First-principles data

compound & space group & system & functional & electron effective mass m* [m_0] \\
\hline
Y$_{2}$Al$_{3}$BN$_{6}$ & Cm & - & r2SCAN & 0.47 \\
SrMgSeTe & R3m & - & revPBE+D3(BJ) & 0.19 \\
ordered Ge$_{1.5}$Si$_{1.5}$N$_{4}$ & R3 & - & revTPSS & 0.33 \\
gold bromide AuBr & P4$_{2}$/ncm & uniaxially strained by -1.5% along [100] & revPBE+D3(BJ) & 0.61 \\
ordered Al$_{0.25}$Ga$_{0.75}$N & P3m1 & - & AM05 & 0.20 \\
TiSiC$_{2}$ & P6$_{3}$mc & under biaxial strain of +3% in the (0001) plane & mBJ & 0.48 \\
tin zinc oxide SnZnO$_{2}$ & P4mm & at p = 0.5 GPa & PBE+D3(BJ) & 0.50 \\
NbNO & I4$_{1}$md & at p = 16 GPa & RPBE & 0.31 \\